First-principles data

PBEsol predicts that a Pt-for-Mn substitution in MnAl (#221) (with 12.5% platinum) has a DOS near E_F (about ±0.4 eV) of 0.903 states/eV per atom, a spin polarization around the Fermi energy of -72.05 %, a net spin magnetization integrated over the cell of 12.02 μ_B and a largest local magnetic moment (spin contribution) of 1.791 μ_B.
HSE06 gives a Pb-for-Ag substitution (site 2 of 3) in Ag₅Cu₃ (#123) (on 1 of 20 sublattice sites) (remark: doubtful) a DOS near E_F (about ±0.4 eV) of 0.257 states/eV per atom.
PBEsol predicts that a Pb-for-Ge substitution (4-fold site) in Ca₂PtGe₂ (#12) (on 1 of 12 sublattice sites) has a DOS near E_F (about ±0.4 eV) of 0.431 states/eV per atom.
rev-vdW-DF2 predicts that a N-for-C substitution (next to 3 Mo and 3 Ta) in Ta₃MoC₂ (#156) (on 1 of 8 sublattice sites) has a DOS near E_F (about ±0.4 eV) of 0.365 states/eV per atom.
r2SCAN gives Sb substituting for Si (next to 3 Co, 5 Sc and 1 Si) in Sc3Co2Si3 (Cmcm) (1 in 18) a DOS near E_F (about ±0.4 eV) of 0.591 states/eV per atom.
vdW-DF2 gives a neutral Au-on-Sb antisite (site 3 of 3) in La2Rh3AuSb4 (P-4m2) (30-atom cell) a DOS near E_F (about ±0.4 eV) of 0.548 states/eV per atom.
r2SCAN predicts that LaCo₂Pt₂Si (#65) has a DOS near E_F (about ±0.4 eV) of 0.750 states/eV per atom, a spin polarization around the Fermi energy of -48.54 % and a largest local magnetic moment (spin contribution) of 1.330 μ_B.
r2SCAN gives a Sn-for-Mg substitution in MgMnP (#129) (on 1 of 8 sublattice sites) (remark: doubtful) a DOS near E_F (about ±0.4 eV) of 0.449 states/eV per atom, a spin polarization around the Fermi energy of 30.79 % and a net spin magnetization integrated over the cell of 22.12 μ_B.
r2SCAN gives Sc₆As₂Te₃Se (#2) a DOS near E_F (about ±0.4 eV) of 0.509 states/eV per atom.
AM05 gives a neutral Rh vacancy in TiRhCo4 (F-43m) (24-atom cell) (remark: doubtful) a DOS near E_F (about ±0.4 eV) of 1.297 states/eV per atom, a spin polarization around the Fermi energy of -52.36 %, a net spin magnetization integrated over the cell of 23.11 μ_B and a largest local magnetic moment (spin contribution) of 1.486 μ_B.
r2SCAN-L gives S substituting for N (next to 6 Ti) in Ti5Hf2C2N5 (P-1) (1 in 10) a DOS near E_F (about ±0.4 eV) of 0.355 states/eV per atom.
HISS predicts that an In-for-Zn substitution in Ca₃ZnO (#166) (on 1 of 7 sublattice sites) has a DOS near E_F (about ±0.4 eV) of 0.363 states/eV per atom.